DFT results

[MGGAC] Pb4MgS2Se3 (R3m): electron effective mass = 1.05 electron masses
[r2SCAN] Ag2Se (Cmcm), constrained to the Ag2S lattice: electron effective mass = 0.20 electron masses; vs lab value: unstrained Ag2Se (P212121): electron mass = 0.19 m_e (in equilibrium with silver)
[r2SCAN] Ti2ZrSr3O9 (P-3m1), constrained to the Ba3ZrTi2O9 lattice: electron effective mass = 0.67 electron masses
[mTASK] BaCrO4 (I41/a): electron effective mass = 3.76 electron masses
[HSE06] β-cristobalite SiO2 (I-42d), +1.2% biaxial strain parallel to (100): electron effective mass = 0.57 electron masses; vs lab value: SiO2 (amorphous): electron mass = 0.5 m_e (film, tunnelling effective mass, thermally grown thin oxide, Fowler-Nordheim tunnelling)
[TASK] GaYZnSe2Te2 (C2): electron effective mass = 0.49 electron masses
[HSE06] CuAlS2 (R-3m): electron effective mass = 0.39 electron masses; vs lab value: CuAlS2 (I-42d): electron mass = 0.12 m_e (single crystal, exciton reflectivity analysis)
[PBEsol] chalcopyrite MgGeP2: electron effective mass = 0.35 electron masses
[r2SCAN] Zn2PbMg3S6 (P1): electron effective mass = 0.85 electron masses
[r²SCAN+rVV10] C10HgMn2O10 (P-1), at 4.5 GPa (remark: doubtful): electron effective mass = 2.34 electron masses
[rVV10] C6Cl6 (P21/c): electron effective mass = 0.72 electron masses
[LDA] CsTlZn2P2 (P-3m1) (remark: doubtful: the gap is so narrow that the bands may be inverted): electron effective mass = 0.24 electron masses